First-principles data

compound	symmetry	system	theory	remark	result
ZnRu₆Si₅	C2/m, no. 12	neutral Zn-on-Ru antisite defect (next to 6 Ru, 6 Si and 2 Zn), 24-atom cell, from the pure elements	HSE06	doubtful: it includes the strain energy of another functional's geometry	E_f 2.7 eV
Zn₂CdS₂Te (112̄0)	P3m1, no. 156	6.1 Å film	r2SCAN+D3(BJ)	-	ionization potential 5.8 eV
AuBa₂ (100)	I4/mcm, no. 140	15.7 Å film	HSE06	-	theoretical band gap 0.0 eV
CrSc₂C₂ (001)	C2/m, no. 12	22.0 Å film	vdW-DF3-opt1	-	workfunction 3.5 eV
MoYN₃ (010)	P2₁/m, no. 11	7.3 Å film	HISS	-	ionization potential 5.2 eV
GaZnIr₂	P4/mmm, no. 123	-	MACE-MPA-0 (machine-learned potential)	-	lowest zone-center optical phonon frequency (negative if imaginary) 96.18 cm-1
Cd₂SSe (112̄0)	P3m1, no. 156	8.4 Å film	r2SCAN	-	ionization potential 6.2 eV
AgNa₂Cl₃	I4/mmm, no. 139	-	PET-MAD-S 1.6 (machine-learned potential)	-	single-crystal elastic constant C44 11.19 GPa; Voigt-Reuss-Hill Poisson ratio ν_VRH 0.316; speed of sound (longitudinal, polycrystalline) 4.053 km/s; aggregate shear-wave velocity VS 2.101 km/s; elastic Debye temperature θD 250.5 K
AgAuK₂O₄ (010)	Amm2, no. 38	6.4 Å film	r2SCAN+D3(BJ)-ATM	-	ionization potential 4.1 eV
NiAs-type AlAs	P63/mmc	S substituting for As, 8.33% S	r2SCAN	-	unit cell dimension a 3.731 Å; length of lattice vector c 5.954 Å; average distance from the dopant site to its 6 nearest neighbors 2.638 Å; relative change in volume per atom -0.629 %
AlGaInN₂P	C2, no. 5	-	mBEEF	doubtful: it includes the strain energy of another functional's geometry	ΔE_mix vs. Imm2 Ga₂AlN₂P and Imm2 In₂AlN₂P 5.001 meV/atom
SrCuAs	P63/mmc	(11-20) surface, 6.3 Å film	WC	-	theoretical minimum direct band gap 0.177 eV
Sn₂GaNiO₆	R3, no. 146	-	LDA	doubtful: it includes the strain energy of another functional's geometry	formation energy -1.6 eV/atom
sodium monouranate (100)	Pbam, no. 55	5.7 Å film	PBEsol+U+D3(BJ)	-	γ_surf 0.9 J/m2
triiron aluminide	-	thin film exposing the (101̄0) face, about 9 Å thick ({10-10} on the underlying hexagonal axes), with Ni for the outermost Fe	HSE06	doubtful	workfunction 4.5 eV
Zr6CoIn2	P-62m	-	r2SCAN	-	density of states within about 0.4 eV of the Fermi energy 1.071 states/eV per atom
CrV	Fd3̄m, no. 227	-	r2SCAN	-	V/N 12 Å³ per atom
IrCo7	Fm-3m	neutral Co vacancy (next to 12 Co), 32-atom cell, Ir-rich	r2SCAN	-	E_f 1.6 eV
IrMn₅ (101̄0)	P6̄2m, no. 189	15.1 Å film	LDA	-	density of states within about 0.2 eV of the Fermi energy 1.178 states/eV per atom
cobalt(III) chloride	C2/m, no. 12	-	HISS	doubtful	hole eff. mass (directional harmonic avg.) 1.202 m_e
NbSn2S6	-	sheet	optB88-vdW	-	density of states within about 0.4 eV of the Fermi energy 0.276 states/eV per atom
AlZnY₂ (110)	Fm3̄m, no. 225	5.0 Å film	vdW-DF-C09	-	density of states within about 0.2 eV of the Fermi energy 1.105 states/eV per atom
CoIr (112̄0)	P6̄m2, no. 187	7.9 Å film	HSE06	-	density of states within about 0.2 eV of the Fermi energy 0.276 states/eV per atom; spin polarization around the Fermi energy 23.45 %; maximum local spin moment 2.400 Bohr magnetons
FeCoNi3	Cmcm	-	HSE06	doubtful: it includes the strain energy of another functional's geometry	formation energy -0.2 eV/atom